Computed values

According to RPBE-D3//r2SCAN+rVV10, AlMe3 adsorbed on bare Si0.5Ge0.5(100), with buckled dimers (p(2×2)) (coverage 0.82 per nm², reacted: split into AlC2H6 (on Ge and Si) and CH3 (on Si), 1 Al-C bond opened) (remark: the same calculation in r2SCAN+rVV10 missed its lab check; one random arrangement of the alloy) has a reactive adsorption energy (against half a free Al2Me6 molecule) of -1.36 eV.